DFT results

With PET-MAD-S 1.6 (machine-learned potential), we obtain for La2Ni2SnSiAs2 in P4mm an atomic volume of 21 A^3/atom.

With DFT (PBEsol), we obtain for HgN2 in C2/m an atomic volume of 26 A^3/atom.

With MACE-MPA-0 (machine-learned potential), we obtain for Lu3GaO in Pm-3m an aggregate compressional wave velocity V_P of 3.704 km s⁻¹, a S-wave velocity of the polycrystalline material of 1.936 km s⁻¹ and a Debye temperature from elastic constants of 238.2 K.

Calculations on In2AlP3 in C2/m (under biaxial strain of +2.25% in the (001) plane) with r2SCAN+rVV10 yield a density of states N(E) averaged over approximately E_F ± 0.2 eV of 0.302 states/eV per atom, an energy difference ΔE with respect to the unstrained lattice of 6.305 meV atom⁻¹ and a ⟨σ_∥⟩ (tension positive) of 2.332 GPa.

Calculations on AuCu2Al in P4/mmm with hybrid DFT (HSE06) (remark: doubtful: it includes the strain energy of another functional's geometry) yield a formation enthalpy of -0.2 eV per atom.

Calculations on ReAl in Pm-3m (on the lattice of MnAl) with PBEsol+SOC yield a density of states N(E) averaged over approximately E_F ± 0.2 eV of 1.013 states/eV per atom.

With DFT (PBEsol), we obtain for Fe3Pt4In in Pmmm a magnetic moment of 1.2 μB/atom.

With DFT (r2SCAN), we obtain for CdHg2ZnTe4 in I-4 (under biaxial strain of -1.6% in the (001) plane) an energy difference ΔE with respect to the unstrained lattice of 2.588 meV atom⁻¹ and a ⟨σ_∥⟩ (tension positive) of -0.749 GPa.